adlayer of Cp on Ni-terminated δ-Ni2Si(100) (axes b < a < c), cell cross-section 1.57 nm^2 | rev-vdW-DF2 (remark: at best metastable in rev-vdW-DF2; a forced packing, past saturation) | work function at an adsorbate density of 5.1 nm⁻²: 4.56 eV | Δq_Bader per adsorbate (mean, negative for electron gain) at 5.1 nm⁻²: -0.35 e
bare non-crystalline InGaZnO4, C atom (in C4H10Al; bonded to 2 H, C and Al; C-C 1.54 Å, C-Al 1.99 Å) of reacted AlEt3 (split into C4H10Al (on O) and C2H5 (on Ga)), surface coverage 0.86 nm⁻² | r2SCAN ΔSCF on r2SCAN+rVV10 geometries (remark: its lab check passed, but had no case like this; one small patch, and a learned potential made the glass; other products may be lower) | C 1s XPS peak position on a binding-energy scale zeroed at the adsorbate-free surface's vacuum level and calibrated with one measured line: 288.92 eV
Zn(acac) adsorbed on Co(0001), acac: acetylacetonate | rev-vdW-DF2 (remark: some starts fell apart, so it may be short-lived) | Bader charge on the adsorbate (net): -0.02 e | work-function difference between the surface with and without the adsorbate, one adsorbate per 0.85 nm²: -1.35 eV | highest harmonic wavenumber of the adsorbate: 3110 cm⁻¹
HF adsorbed on bare Ru(10-10), coverage 1.09 per nm², intact | r2SCAN+rVV10 | deformation energy of the surface: 0.01 eV | ΔE_def of the adsorbate: 0.03 eV | interaction energy of adsorbate and substrate frozen in their adsorbed geometries: -0.52 eV | nonlocal dispersion contribution to the adsorption energy: -0.11 eV | adsorption-induced change in zero-point energy: 0.03 eV | highest harmonic vibrational frequency of the adsorbate: 3462 cm⁻¹
reaction Ti(N(CH3)2)3Cp(g) + 4 AlH3(N(CH3)3)(g) → Al3Ti(s) + AlCp(g) + 4 N(CH3)3(g) + 3 HN(CH3)2(g) + 9/2 H2(g) | CCSD(T) with measured sublimation enthalpies and rev-vdW-DF2's formation energy of the solid | enthalpy change of the reaction at 298 K: 2.11 eV
bare Mo(110) vs. amorphous Si3N4, NH2 and NH densities 4.3 and 4.3 nm⁻², initial uptake of Mo(C6H6)2 after the inhibitor acetic acid (100 Pa; a layer with a one-molecule gap in each cell wherever it stays), precursor gas at 10 Pa | transition-state theory on rev-vdW-DF2//r2SCAN+rVV10 (no better than guessing on published processes) (remark: this method missed its lab check on sticking probabilities; first steps on ideal surfaces, not a film's selectivity; one patch of a glass that a learned potential made; the slab has a lower form; this approach missed its lab check on selectivity; uptake on Si3N4 is rough) | log10 of the Mo(110)/Si3N4 uptake rate ratio at 150 °C: 5.2
a-In–Ga–Zn–O with cation ratio In:Ga:Zn = 1:4:1, O atom (bonded to 1 In, 1 Ga and 2 Zn; 3.66 Å from the defect) at interstitial H (charge -1; as H on metal; nearest metals Ga at 1.5 Å, Zn at 1.7 Å, Ga at 2.9 Å, Ga at 3.3 Å and Ga at 3.4 Å) | LAK on r2SCAN geometries (remark: such values missed their lab check; a learned potential made the glass; usually not the lowest form at this charge) | ¹⁷O quadrupole coupling C_Q (eQV_zz/h): -2.88 MHz
fluorinated monoclinic HfO2(-111) with a surface F density of 18.3 × 10¹⁴ cm⁻², surface Hf atom (bonded to 3 O and 4 F, and to I of the adsorbate; 1.9 Å below the adsorbate-free surface's top heavy atom) beside reacted HfI4 (split into HfI3 (on F) and I (on Hf)), surface coverage 0.76 nm⁻² | r2SCAN+rVV10 (remark: the surface is metastable, as it has a lower form; other products may be lower) | smallest bonded Hf–O distance: 1.97 Å | longest Hf–O bond length: 2.33 Å | smallest bonded Hf–F distance: 2.07 Å | longest Hf–F bond length: 2.56 Å | d(Hf–I_ads): 2.76 Å
a-In–Ga–Zn–O with cation ratio In:Ga:Zn = 3:1:1, Zn atom (bonded to 3 O; to 4 O without the defect; 1.98 Å from the defect) at an O vacancy (charge 0; the missing O was bonded to 2 In and 2 Zn; nearest metals In at 1.8 Å, Zn at 2.0 Å, Zn at 2.1 Å, In at 2.4 Å and Zn at 3.2 Å) | r2SCAN (remark: not checked against measurements; a learned potential made the glass; with the core hole its sign may differ) | initial-state zinc 1s core-electron binding energy minus its mean value in the film without defects: 0.66 eV | initial-state chemical shift of the Zn 1s XPS binding energy from the same atom's defect-free value: 0.81 eV
reaction Al(N(CH3)2)(iPr-amd)* → Al(N(CH3)2)* + iPr-amd* on Al/Ni-terminated NiAl(110), iPr-amd: N,N'-diisopropylacetamidinate | rev-vdW-DF2 (remark: this method puts whole depositions too far uphill) | reaction energy for separately adsorbed reactants and products: 0.99 eV
SiMeCl3 adsorbed on bare RuAl(110), molecularly adsorbed at 1.00 per nm² | rev-vdW-DF2 (remark: at best metastable, as a reacted form is lower in r2SCAN+rVV10) | shortest adsorbate–surface Cl–Ru distance: 2.62 Å
I-exchanged Ge(111):H (one H per top Ge atom) with 7.2 H per nm² converted to I, reaction H(surface) + 1/2 I2(g) → I(surface) + 1/2 H2(g), 1.25 nm^2 surface supercell | HSE06//r2SCAN+rVV10 (remark: r2SCAN+rVV10 missed its lab check on metals) | average reaction energy from zero to this coverage: -0.59 eV
SiH3* → SiH2* + H* on Mo(110) | RPBE//rev-vdW-DF2 | E_a from the adsorbed reactant: 0.10 eV
amorphous In-Ga-Zn oxide (In:Ga:Zn = 4:1:1), O atom (neighbours Zn at 1.96 Å (which has 4 O), In at 2.02 Å (5 O), In at 2.12 Å (6 O)), defect-free, quenched sample 2, 1 eV broadening, energy scale calibrated to ZnO's measured peak | r2SCAN with a full core hole (remark: such values missed their lab check; a learned potential made the glass) | O K-edge XANES onset energy at σ = 0.25 Mb: 531.26 eV | E_centroid (O K-edge XAS, 528–548 eV): 538.43 eV | E_peak (O K-edge XAS, peak 1 of 3): 533.0 eV | O K-edge absorption peak energy (2nd of 3 peaks): 538.7 eV | energy position of peak 3 of 3 in the O K-edge absorption spectrum: 541.0 eV
theta-Al2O3, nitrogen atom occupying an oxygen lattice site complexed with an aluminum vacancy (N(O)–V(Al)), lowest formation energy configuration for each q | HSE06 (remark: the supercell may bias an open shell's anisotropy; not checked against measurements) | hydrostatic strain-induced shift in formation energy for charge state q = +1 at ΔV/V = -1.5%, with E_F at the valence band maximum: 26 meV | hydrostatic strain-induced shift in formation energy for charge state q = +1 at ΔV/V = +1.5%, with E_F at the valence band maximum: -38 meV | ΔE_form (-2% biaxial strain, (001) plane, q = +1, E_F at VBM): -204 meV | ΔE_form (+2% biaxial strain, (001) plane, q = +1, E_F at VBM): 153 meV | strain-induced shift in formation energy for charge state q = +1 with E_F at the valence band maximum, uniaxial stress along [100], ε = -1%: -41 meV | strain-induced shift in formation energy for charge state q = +1 with E_F at the valence band maximum, uniaxial stress along [100], ε = +1%: 44 meV
reaction Me-amd* → CH3NC(CH3)NCH2* + H* on Al/Co-terminated CoAl(110), Me-amd: N,N'-dimethylacetamidinate | optB88-vdW//rev-vdW-DF2 (remark: not checked against measurements) | reaction energy for separately adsorbed reactants and products: -0.35 eV
threefold-coordinated (sp²) amorphous BN, one Kr atom, lowest-energy site in one cell, centered 2.87 Å from the nearest atom of the pristine glass, shortest contact Kr–N 3.05 Å | r2SCAN on r2SCAN+rVV10 geometries (remark: not checked against measurements; the glass is a bond-switching model) | incorporation energy E_inc (free-gas reference, negative means bound): 0.38 eV
the aqueous cleavage of the Si-O bond of Si(OH)F2-OSiH3 (a cluster model of SiO2) by HO2⁻ (keeping its O-O bond), 3 further explicit waters, etchant at 1 mol/L, an alternative to the lowest path found, associative path | ωB97M-V/SMD//B3LYP-D4 (remark: this method missed its lab check) | largest free energy barrier at 25 °C measured from the reactants or any preceding minimum: 85.8 kJ/mol
Si(110), with one H on each top Si atom, etch step (*Si)(*SiH)2SiH + HF(g) + H2O(g) → (*SiH)2SiHF + *SiH + H2O(g) (HF breaking the Si-Si back bond, with H2O as the proton's relay), 1.25 nm² cell | HSE06-D3(BJ)//r2SCAN+rVV10 with a ωB97M-V cluster correction (remark: not checked against measurements) | energy change on co-adsorbing the two unreacted molecules (negative means bound): -0.65 eV | ΔE_rxn with reactants and products at infinite separation: -0.64 eV | reaction energy ΔE_r (free reactants to adsorbed products, desorption excluded): -0.84 eV | desorption energy E_des of the volatile product: 0.20 eV
decomposition of adsorbed SiH to H and Si adatoms over silicon-terminated IrSi(011) (lattice constants ordered b < a < c) | optB88-vdW//rev-vdW-DF2 (remark: the same calculation in rev-vdW-DF2 missed its lab check; no saddle, as the path falls straight to the products) | peak energy of the proposed reaction pathway with respect to the adsorbed reactant: 0.32 eV
third intermediate in the aqueous cleavage of the Si-N bond of Si(NH2)2F-NHSiH3 (a cluster model of silicon nitride) by HF2⁻, 2 further explicit waters, etchant at 1 mol/L, associative path; at this point: adduct | B3LYP-D4/C-PCM | interatomic distance r(Si-N) for the bond to the departing group: 1.832 Å
isolated neutral Fe–Au atom pair, lowest electronic state found, classical scattering, repulsive part of the potential, vs. center-of-mass energy | scalar-relativistic r2SCAN (remark: not checked against measurements) | MTCS at 100 eV: 4.37 Å² | MTCS at 300 eV: 2.79 Å² | MTCS at 1000 eV: 1.60 Å² | MTCS at 3000 eV: 0.893 Å²
gaseous SiHFBrI, name: bromofluoroiodosilane | r2SCAN-D4//ωB97X-D3(BJ) | AIE: 9.73 eV
the gas-phase ion-pair formation e⁻ + Te(SiH3)2 → Te(SiH3)⁻ + SiH3⁺ + e⁻ | B2GP-PLYP-D3(BJ)//ωB97X-D3(BJ) (remark: not checked against measurements) | thermochemical threshold at 0 K: 8.41 eV
Br/TiN(100) with 5.6 Br atoms nm⁻² adsorbed on the originally clean surface, reaction 1/2 Br2(g) → Br(surface), 0.71 nm^2 surface supercell | r2SCAN+rVV10 (remark: not checked against measurements) | average reaction energy from zero to this coverage: -2.28 eV | ΔE_r averaged over the coverage interval starting at 2.8 nm⁻² and ending at this coverage: -2.15 eV
Ir(CO)4* → Ir(CO)3* + CO* on Ir(111) | optB88-vdW//rev-vdW-DF2 (remark: the same calculation in rev-vdW-DF2 missed its lab check; a ligand is bound by another atom than usual) | E_a from the adsorbed reactant: 0.06 eV
zinc-blende GaAs (F-43m), titanium atom occupying a gallium lattice site (Ti(Ga)), N_defect = 1e20 cm^-3, charge state +1, free-carrier scattering omitted | PBEsol (partly with r2SCAN force constants) + T-matrix and Boltzmann transport (remark: the same calculation in r2SCAN missed its lab check on dopants that give free carriers; the defect's scattering is probably a little low; from a small supercell, whose images affect the defect strongly) | mean phonon scattering rate at 0.5 THz due solely to defect-induced IFC changes: 0.097 ns⁻¹ | mean phonon scattering rate at 1 THz due solely to defect-induced IFC changes: 2.3 ns⁻¹ | mean phonon scattering rate at 1.5 THz due solely to defect-induced IFC changes: 23 ns⁻¹ | mean phonon scattering rate at 2 THz due solely to defect-induced IFC changes: 63 ns⁻¹ | mean phonon scattering rate at 3 THz due solely to defect-induced IFC changes: 41 ns⁻¹ | mean phonon scattering rate at 4 THz due solely to defect-induced IFC changes: 10 ns⁻¹
β-Si3N4(0001) with 6.0 OH and 6.0 NH per nm² | r2SCAN+rVV10 (remark: the surface is metastable, as it has a lower form; a thin slab's edges, which may be those of its other face) | E_VBM − E_vac: -6.61 eV
gas-phase dissociative ionization e⁻ + Ni(CO)3(thf) → Ni(CO)3 + THF⁺ + 2 e⁻, thf: tetrahydrofuran | B2GP-PLYP-D3(BJ)//ωB97X-D3(BJ) (remark: not checked against measurements) | thermochemical threshold at 0 K: 10.11 eV
P42/nmc Hf0.5Zr0.5O2 containing 3.12 cation% La, 3.12 cation% Ga and compensating vacancies on 1.56% of O sites, zero pressure, one Hf15Zr15LaGaO63 SQS | PBEsol (remark: the same calculation in r2SCAN+rVV10 missed its lab check) | energy relative to the polar o-phase (Pca2_1): 9.0 meV per formula unit
aluminum cluster containing 3 atoms, supported on silver(111), most stable configuration found, no reaction with the surface | r2SCAN+rVV10 (remark: this method missed its lab check) | average adatom–adatom binding energy per atom of the cluster, isolated-adatom reference (positive = attractive): 0.50 eV | energy cost of splitting off one atom as an isolated adatom: 0.85 eV | energy per atom relative to the bulk metal: 0.59 eV | E_b/n relative to isolated gas-phase atoms (positive = bound): 3.15 eV
a-In–Ga–Zn–O with cation ratio In:Ga:Zn = 1:1:4, O atom (bonded to 1 In and 4 Zn; to 4 Zn without the defect; 3.32 Å from the defect) at an O vacancy (charge +2; the missing O was bonded to 2 Ga and 1 Zn; nearest metals Zn at 2.6 Å, Ga at 3.0 Å, Zn at 3.1 Å, Ga at 3.1 Å and In at 3.1 Å) | LAK on r2SCAN geometries (remark: such values missed their lab check; a learned potential made the glass; includes a lasting rearrangement of the glass) | ¹⁷O quadrupole coupling C_Q (eQV_zz/h): 2.46 MHz